First-principles data

Calculations on antipolar orthorhombic (Pbca) Hf0.5Zr0.5O2 with Ti on 6.25% of the cation sites (clamped to the polar phase's (111) plane at +2% biaxial strain, in its own lowest orientation, one quasi-random Hf15Zr15Ti2O64 cell) with HSE06 on r²SCAN+rVV10 geometries (remark: not checked against measurements) yield a calculated band gap (counting any defect levels) of 4.5 eV.
With a mean-field microkinetic model on optB88-vdW//rev-vdW-DF2 (worse than guessing on published processes), we obtain for thermal atomic layer deposition of molybdenum on the Mo(110) surface using CpMo(CO)2NO followed by O₃ and then H₂ (doses: 10 Pa for 2 s then 100 Pa for 10 s then 100 Pa for 10 s, with 5 s purges) (remark: this model missed its lab check; the model has no sink for the precursor's carbon, so any that stays limits growth; saturation is unsure, as dense layers rebuild the surface; self-limited growth; not yet steady) a net number of Mo atoms deposited per unit area per cycle at 400 °C of 2.3 atoms/nm².